First-principles data

r²SCAN+rVV10 predicts that KNbOBr2Cl2 in No. 5 has an electron mass (at 5° from c) of 0.90 m_e, an electron mass (along b) of 8.1 m_e and an electron mass (at 5° from the normal to the bc plane) of 25 m_e.